DFT results

GaScAl2N4 (space group Cm); GGA-PBEsol; static dielectric constant: 32.3